DFT results

HSE06 ΔSCF on r2SCAN geometries gives the complex formed by Te on a lattice site and Zn on a lattice site (Te_Si–Zn_Si) in Si (charge 0, atom: Si with 3 Si at 2.34 to 2.36 Å and 1 Te at 2.59 Å, 2.6 Å from the defect) (remark: such values missed their lab check; one k-point can split like atoms by about 0.3 eV; the frozen core may make Si's shifts 10 to 20% too large) a Si 2p core-level shift relative to the perfect crystal of 0.68 eV.
HSE06 ΔSCF on r2SCAN+rVV10 geometries predicts that a surface Si atom (bonded to 3 N, and to O of the adsorbate; 0.5 Å above the adsorbate-free surface's top heavy atom) beside intact adsorbed acetic acid on adsorbate-free β-Si₃N₄(101̄0) (0.76 nm⁻² coverage) (remark: its lab check passed, but had no case like this; at best metastable, as a reacted form is lower; a bond of the surface opens) has a BE(Si 2p3/2) relative to E_vac of the surface prior to adsorption (single-line experimental calibration) of 107.66 eV and an EB(Si 2p3/2) − EB(substrate Si 2p3/2) of 0.22 eV.
HSE06 ΔSCF on r2SCAN+rVV10 geometries predicts that a C atom (bonded to 3 H and Si; one of 3 alike) of intact adsorbed SiMe3Cl on bare hexagonal La2O3(0001) (coverage 0.83 per nm²) (remark: not checked against measurements; at best metastable, as a reacted form is lower; a little less sure, as it converged slowly) has a C 1s XPS chemical shift vs. C bonded to 3 H and one Si in gas-phase TMCS of -0.76 eV.
ωB97M-V without VV10//ωB97X-D3(BJ) gives gaseous PtMe2(PMe3) (name: dimethyl(trimethylphosphine)platinum) a dipole moment of 4.98 D.
HISS gives an In vacancy near the interface of Al₂O₃ on In-terminated InP(001) (9.4 Å into the InP from interface 2, the lower cation-terminated (001) face of InP against Al2O3, at a site bonded to 4 P) (remark: one site in one model; the defect moves or rebonds away from this site; the same calculation in HSE06 missed its lab check) an E(+1/-3) − EV, with EV of InP of 1.27 eV.
r2SCAN+rVV10 gives the etch step (*Ge)(*GeH)GeF2 + H2O(g) → (*Ge)GeF2(OH) + *GeH2 (H2O breaking the Ge-Ge chain bond; once the site has reacted with 1 HF) on H-covered Ge(110) with one adatom bound to each topmost Ge (computational cell spanning 1.36 nm² in the surface plane) (remark: its k-points omit Γ, so the gap may be too wide) an E_HOMO − E_vac of the slab before reaction of -5.24 eV and a vacuum-referenced lowest unoccupied eigenvalue of the slab prior to the step of -3.19 eV.
r²SCAN gives the complex formed by Ga-site B and a N self-interstitial (B_Ga–Nᵢ) in GaN (charge -1, Cs symmetry, local vibrational mode: the 6th highest of 10, in a phonon gap) (remark: its lab check passed, but had no case like this) a vibrational frequency in the harmonic approximation of 505 1/cm, a harmonic vibrational frequency with the defect's ¹¹B replaced by ¹⁰B of 508 1/cm and a harmonic wavenumber after ¹⁴N → ¹⁵N isotopic substitution at the defect N atom of 501 1/cm.
r2SCAN on r2SCAN+rVV10 geometries gives the reaction Si-O + H2 → Si-H + H-O of one molecule with one Si-O bond in ZrSiO₄ in the amorphous state (scission of a representative 1.64 Å bond, with 4 O around the attacked silicon and 2 Si subtending 120° at the leaving oxygen) (remark: not checked against measurements; a learned potential made the glass; the search is unsure in glasses with a metal) an energy of the pre-reaction complex relative to the gas-phase molecule and the bare glass of 0.19 eV.